DFT results

Calculations on Sc2In2Se5S (Cm) with rVV10 yield a bulk modulus of 37 GPa. With r2SCAN+rVV10, we obtain for HfZrSe2Te2 (C2/m) (-2.4% biaxial strain in the (100) plane) a density of states within about 0.2 eV of the Fermi level of 0.142 states/eV per atom, an energy relative to the unstrained cell of 11.48 meV/atom and a mean in-plane stress, positive in tension of -2.713 GPa. Calculations on SnCoSi (F-43m) with PET-OMAD-S (machine-learned potential) yield a transverse speed of sound in a polycrystal of 2.523 km/s and an elastic Debye temperature of 336.6 K. With BEEF-vdW, we obtain for Hf₂GeN₄ (I-42d) (-1.2% [001] uniaxial strain) a volume of 12.9 Å³/atom. Calculations on ZrK₂Cl₂I₄ (C2/m) with PET-OMat-S+D3(BJ) (machine-learned potential) yield an energy of formation of -1.74 eV/atom. With HSE06, we obtain for GaNiPd₂ (P4/mmm) a net moment of 0.28 μB/atom. With PBEsol, we obtain for In₃Ti₄ (P6/mmm) a bulk modulus of 108 GPa. With r2SCAN, we obtain for Sc₂S₃ (R-3c) a volume of 21.2 Å³/atom. With PET-OMat-S (machine-learned potential), we obtain for V2Co (I4/mcm) (on the lattice of Ta2Co) a lowest optical phonon at the zone centre (negative if imaginary) of -28.40 cm⁻¹. With PBEsol, we obtain for AgCuAsO4 (I-4) (+3% shear strain between [100] and [001]) a net moment of 0.13 μB/atom. Calculations on Al₄GaAs₄Sb (I-4m2) with r2SCAN (remark: doubtful) yield a static permittivity of 11.3. With PET-OMat-S (machine-learned potential), we obtain for corundum-type V₂O₃ (-2.4% (10-10) biaxial strain) a lowest optical phonon at the zone centre (negative if imaginary) of 214.4 cm⁻¹.